Formula & Space group & System & Theory & Result \\
\hline
CrNb$_2$O$_3$ & P4/mmm & - & DFT (r2SCAN) & theoretical energy band gap 0.0 eV \\
Sc$_3$FeC$_4$ & Immm & spin-paired calculation & DFT (r2SCAN) & heat of formation -0.5 eV/atom \\
NdMo$_6$As$_2$Te$_6$ & R$\bar{3}$ & - & DFT (r2SCAN) & heat of formation -0.4 eV/atom \\
Th$_2$RhCu$_2$ & Cmcm & (010) surface plane & RPBE & DFT-RPBE adsorption energy E$_{ad}$ of molecularly adsorbed N$_2$ -0.24 eV \\